Computed values

compound; system; method; remark; result
tetragonal Hf₀.₅Zr₀.₅O₂:Al,Ta (P42/nmc, 3.12% Al and 3.12% Ta relative to all cations); stress-free, Hf₁₅Zr₁₅AlTaO₆₄ SQS supercell, one configuration; r2SCAN+rVV10; the cell is held, and may deform if free; "⟨Z*⟩ of Al 3.24 e; ⟨Z*⟩ of Hf 5.29 e; ⟨Z*⟩ of Zr 5.38 e; ⟨Z*⟩ of Ta 6.27 e; ⟨Z*⟩ of O -2.65 e"
AlN (wurtzite), Lu content 8.33% of cation sites; (0001) film, in-plane biaxial strain -1%, a single quasi-random Al₄₄Lu₄N₄₈ configuration; r2SCAN+rVV10; -; "mean Z*⊥(Al), perpendicular to c 2.55 e; mean Born dynamical charge of Al along [0001] or [001] (c axis) 2.70 e; mean Z*⊥(Lu), perpendicular to c 2.83 e; mean Born dynamical charge of Lu along [0001] or [001] (c axis) 3.04 e; mean Z*⊥(N), perpendicular to c -2.58 e; mean Born dynamical charge of N along [0001] or [001] (c axis) -2.72 e"
wurtzite AlN with 4.17% Be on the cation sublattice and 4.17% O on the anion sublattice; stress-free, Al₄₆Be₂N₄₆O₂ SQS supercell, one configuration; r2SCAN+rVV10; -; "mean Z*⊥(Al), perpendicular to c 2.53 e; mean Born dynamical charge of Al along [0001] or [001] (c axis) 2.68 e; mean Z*⊥(Be), perpendicular to c 1.70 e; mean Born dynamical charge of Be along [0001] or [001] (c axis) 1.93 e; mean Z*⊥(N), perpendicular to c -2.51 e; mean Born dynamical charge of N along [0001] or [001] (c axis) -2.66 e"
wurtzite AlN with La on 33.3% of the cation sites; (0001) film at +2% biaxial strain, one quasi-random Al32La16N48 cell; r2SCAN+rVV10; -; "mean Z*⊥(Al), perpendicular to c 2.65 e; mean Born dynamical charge of Al along [0001] or [001] (c axis) 2.73 e; mean Z*⊥(La), perpendicular to c 3.82 e; mean Born dynamical charge of La along [0001] or [001] (c axis) 3.94 e; mean Z*⊥(N), perpendicular to c -3.04 e; mean Born dynamical charge of N along [0001] or [001] (c axis) -3.14 e"
AlN (wurtzite), In content 16.7% of all cation sites, In in alternate (0001) layers only; no external stress, supercell composition Al₄₀In₈N₄₈; r2SCAN+rVV10; -; "mean Z*⊥(Al), perpendicular to c 2.56 e; mean Born dynamical charge of Al along [0001] or [001] (c axis) 2.70 e; mean Z*⊥(In), perpendicular to c 2.64 e; mean Born dynamical charge of In along [0001] or [001] (c axis) 2.83 e; mean Z*⊥(N), perpendicular to c -2.57 e; mean Born dynamical charge of N along [0001] or [001] (c axis) -2.72 e"
Ca-Hf co-doped wurtzite AlN with 16.7% Ca and 16.7% Hf on the cation sites; (0001) film, in-plane biaxial strain +2%, a single quasi-random Al₃₂Ca₈Hf₈N₄₈ configuration; r2SCAN+rVV10; -; "mean Z*⊥(Al), perpendicular to c 2.64 e; mean Born dynamical charge of Al along [0001] or [001] (c axis) 2.77 e; mean Z*⊥(Ca), perpendicular to c 2.14 e; mean Born dynamical charge of Ca along [0001] or [001] (c axis) 2.25 e; mean Z*⊥(Hf), perpendicular to c 3.48 e; mean Born dynamical charge of Hf along [0001] or [001] (c axis) 3.96 e"
AlN (wurtzite), Sc content 16.7% of cation sites; (0001) film, in-plane biaxial strain +2%, a single quasi-random Al₄₀Sc₈N₄₈ configuration; r2SCAN+rVV10; -; "mean Z*⊥(Al), perpendicular to c 2.59 e; mean Born dynamical charge of Al along [0001] or [001] (c axis) 2.76 e; mean Z*⊥(Sc), perpendicular to c 2.94 e; mean Born dynamical charge of Sc along [0001] or [001] (c axis) 3.31 e; mean Z*⊥(N), perpendicular to c -2.65 e; mean Born dynamical charge of N along [0001] or [001] (c axis) -2.85 e"
Ca-V co-doped wurtzite AlN with 16.7% Ca and 8.33% V on the cation sites; stress-free, Al₃₆Ca₈V₄N₄₈ SQS supercell, one configuration; r2SCAN+rVV10; -; "mean Z*⊥(Al), perpendicular to c 2.66 e; mean Born dynamical charge of Al along [0001] or [001] (c axis) 2.76 e; mean Z*⊥(Ca), perpendicular to c 2.19 e; mean Born dynamical charge of Ca along [0001] or [001] (c axis) 2.22 e; mean Z*⊥(V), perpendicular to c 3.15 e; mean Born dynamical charge of V along [0001] or [001] (c axis) 3.47 e"